formula & case & theory & remark & carbon-13 contact hyperfine coupling [MHz] & b(¹³C) (where A∥ = a + 2b) [MHz] \\
\hline
4H-SiC & boron-chlorine pair (B(C)–Cl(C)), 4H polytype, charge +1, spin 1/2, on the hexagonal site of C and the quasi-cubic site of C, about Cs symmetry, nucleus: C with 4 Si at 1.88 Å, 4.36 Å from the atom with the most spin & r2SCAN on HSE06 geometries & in a test radical the isotropic part was over 25% off the all-electron value & 20.5 & 1.73 \\